First-principles data

ordered ZnS<sub>0.75</sub>Te<sub>0.25</sub> [I-42m, no. 121] by r²SCAN -> static ε<sub>r</sub> 9.4
W2NbIr [P42/mmc] by PBEsol+DMFT -> largest lasting magnetic moment of any d shell in the paramagnetic regime 0.095 μ_B, largest instantaneous d-electron local moment 1.706 μ_B, mass enhancement m*/m 1.022
ordered Ti<sub>0.25</sub>Hf<sub>0.25</sub>Zr<sub>0.5</sub> [Cmmm, no. 65] by GGA-PBEsol -> Poisson's ratio from the Hill-averaged bulk and shear moduli 0.340, polycrystalline longitudinal elastic wave velocity v<sub>l</sub> 4.299 km/s, polycrystalline transverse sound velocity 2.116 km/s, Debye temperature Θ<sub>D</sub> from the average sound velocity 257.4 K
Na2CsNbO4 [I-42m] by HSE -> formation energy from the elements -2.28 eV per atom
Zn₂SnSiSb₄ [I-4] by GGA-PBEsol -> modulus of rigidity (Hill average) 27.66 GPa, Hill-averaged Young's modulus 70.39 GPa, single-crystal elastic constant C11 76.88 GPa, single-crystal elastic constant C12 38.85 GPa, single-crystal elastic constant C13 39.00 GPa, single-crystal elastic constant C33 76.42 GPa
Ca<sub>2</sub>AuZn<sub>3</sub> [R-3m, no. 166] by r²SCAN -> electronic DOS in a window of about ±0.2 eV centered on the Fermi energy 0.480 states/eV per atom, free-carrier plasma energy averaged over all directions 6.055 eV, bare in-plane plasma frequency ω<sub>p</sub>,ab 6.182 eV, ω<sub>p</sub> ∥ c 5.792 eV, orientationally averaged ρλ figure of merit 11.01 10⁻¹⁶ Ω m², product of resistivity and electron mean free path in the ab plane 10.27 10⁻¹⁶ Ω m²
ScRuPtSn [I-4m2, no. 119] by r²SCAN -> electronic DOS in a window of about ±0.2 eV centered on the Fermi energy 0.251 states/eV per atom, average Fermi velocity 7.778 10⁵ m/s, free-carrier plasma energy averaged over all directions 4.968 eV, bare in-plane plasma frequency ω<sub>p</sub>,ab 2.340 eV, ω<sub>p</sub> ∥ c 7.942 eV, orientationally averaged ρλ figure of merit 16.07 10⁻¹⁶ Ω m²
C15 LaNi<sub>2</sub> [Fd-3m, no. 227] by HSE (remark: without LO-TO splitting) -> highest-frequency Γ mode without LO–TO splitting 221 1/cm
Ti<sub>3</sub>C<sub>2</sub>N [I4/mmm, no. 139] by HISS (remark: without LO-TO splitting) -> highest-frequency Γ mode without LO–TO splitting 719 1/cm
Be<sub>2</sub>Sn<sub>2</sub>PAs<sub>3</sub> [C2, no. 5] by mBJ -> hole conductivity effective mass (directional harmonic mean) 0.230 m_0
SbAsTeSe2 [Cm] by r2SCAN+rVV10 (remark: doubtful: it includes the strain energy of another functional's geometry) -> SbAsTe<sub>3</sub>–SbAsSe<sub>3</sub> mixing energy (C2/m endmembers as reference) -5.049 meV per atom
InGa<sub>3</sub>PSb<sub>2</sub>As [Pmm2, no. 25], -1% uniaxial strain along [001] by HSE (remark: without LO-TO splitting) -> highest-frequency Γ mode without LO–TO splitting 318 1/cm